Simulation summary

* AgZnGaS3 (space group Cm), Se substituting for S (next to 1 Ag, 1 Ga and 2 Zn), 1 in 18: BEEF-vdW (remark: doubtful: it includes the strain energy of another functional's geometry) substitution energy 0.35 eV
* YSc2CBi (space group P2/m, No. 10), substitutional Ge impurity at the Bi site, 1/6 substitution: DFT-PBEsol substitution energy -0.25 eV
* CaSO4 (space group I41/a), Sr substituting for Ca, 1 in 8: PET-OMat-S+D3(BJ) (machine-learned potential) substitution energy -0.12 eV
* fluorite-type PtSn2 (space group Fm-3m), Sb substituting for Sn, 1 in 16: DFT-HSE06 substitution energy 0.43 eV